DFT results

Within r²SCAN with spin–orbit coupling, hole carriers in Al(TeO3)F [P2_1/c] is found to have a thermopower at 900 K for a doping level of 1e+18 cm⁻³ of 777 μV/K, a thermopower at 900 K for a doping level of 1e+19 cm⁻³ of 579 μV/K, a thermopower at 900 K for a doping level of 1e+20 cm⁻³ of 381 μV/K and a thermopower at 900 K for a doping level of 1e+21 cm⁻³ of 190 μV/K.
Electrons in AuAlTe2 [Pccm] was studied in r²SCAN with spin–orbit coupling, where its thermopower at 900 K for a doping level of 1e+18 cm⁻³ equals -508 μV/K, its thermopower at 900 K for a doping level of 1e+19 cm⁻³ equals -315 μV/K and its thermopower at 900 K for a doping level of 1e+20 cm⁻³ equals -145 μV/K.
Within r²SCAN with spin–orbit coupling, n-type conduction in CaGeF6 [Fm-3m] is found to have a thermopower at 900 K for a doping level of 1e+18 cm⁻³ of -586 μV/K, a thermopower at 900 K for a doping level of 1e+19 cm⁻³ of -389 μV/K, a thermopower at 900 K for a doping level of 1e+20 cm⁻³ of -200 μV/K and a thermopower at 900 K for a doping level of 1e+21 cm⁻³ of -63 μV/K.
Within r²SCAN with spin–orbit coupling, n-type conduction in YSc2N3 [P-3m1] (remark: The undoped crystal's own electrons and holes change the coefficient by 10 μV/K or more up to 10¹⁹ per cm³ at 600 K and up to 10¹⁹ at 900 K, and the second set's often at heavier doping and lower temperature too. Those values hang on the gap, and on giving electrons and holes the same relaxation time. r2SCAN usually makes a gap too narrow. HSE06 gives these bands a gap of 0.91 eV) is found to have a thermopower at 900 K for a doping level of 1e+18 cm⁻³ of -124 μV/K, a thermopower at 900 K for a doping level of 1e+19 cm⁻³ of -220 μV/K, a thermopower at 900 K for a doping level of 1e+20 cm⁻³ of -203 μV/K and a thermopower at 900 K for a doping level of 1e+21 cm⁻³ of -70 μV/K.
N-type conduction in β-BaB2O4 was studied in r²SCAN with spin–orbit coupling, where its thermopower at 900 K for a doping level of 1e+18 cm⁻³ equals -556 μV/K, its thermopower at 900 K for a doping level of 1e+19 cm⁻³ equals -359 μV/K and its thermopower at 900 K for a doping level of 1e+20 cm⁻³ equals -174 μV/K.
Hole carriers in ordered Ba0.5Sr0.5As3 [Cm] was studied in r²SCAN with spin–orbit coupling (remark: The undoped crystal's own electrons and holes change the coefficient by 10 μV/K or more up to 10²⁰ per cm³ at 300 K, up to 10²⁰ at 600 K and up to 10²⁰ at 900 K, and the second set's often at heavier doping and lower temperature too. Those values, of which some even have their sign reversed, hang on the overlap, and on giving electrons and holes the same relaxation time. r2SCAN can close a real gap. HSE06 gives these bands a gap of 0.03 eV), where its thermopower at 900 K for a doping level of 1e+18 cm⁻³ equals -11 μV/K, its thermopower at 900 K for a doping level of 1e+19 cm⁻³ equals -8 μV/K, its thermopower at 900 K for a doping level of 1e+20 cm⁻³ equals 14 μV/K and its thermopower at 900 K for a doping level of 1e+21 cm⁻³ equals 32 μV/K.
Holes in Cu2Sb [P4/nmm] was studied in r²SCAN with spin–orbit coupling (remark: The undoped crystal's own electrons and holes change the coefficient by 10 μV/K or more up to 10²¹ per cm³ at 300 K, up to 10²¹ at 600 K and up to 10²¹ at 900 K, and the second set's often at heavier doping and lower temperature too. Those values hang on the overlap, and on giving electrons and holes the same relaxation time. r2SCAN can close a real gap), where its thermopower at 900 K for a doping level of 1e+18 cm⁻³ equals 5 μV/K, its thermopower at 900 K for a doping level of 1e+19 cm⁻³ equals 5 μV/K, its thermopower at 900 K for a doping level of 1e+20 cm⁻³ equals 5 μV/K and its thermopower at 900 K for a doping level of 1e+21 cm⁻³ equals 5 μV/K.
Within r²SCAN with spin–orbit coupling, electrons in Ag2CuAsS4 [I-4] (remark: The undoped crystal's own electrons and holes change the coefficient by 10 μV/K or more up to 10¹⁸ per cm³ at 600 K and up to 10¹⁹ at 900 K, and the second set's often at heavier doping and lower temperature too. Those values hang on the gap, and on giving electrons and holes the same relaxation time. r2SCAN usually makes a gap too narrow. HSE06 gives these bands a gap of 1.34 eV) is found to have a thermopower at 900 K for a doping level of 1e+18 cm⁻³ of -214 μV/K, a thermopower at 900 K for a doping level of 1e+19 cm⁻³ of -281 μV/K, a thermopower at 900 K for a doping level of 1e+20 cm⁻³ of -187 μV/K and a thermopower at 900 K for a doping level of 1e+21 cm⁻³ of -104 μV/K.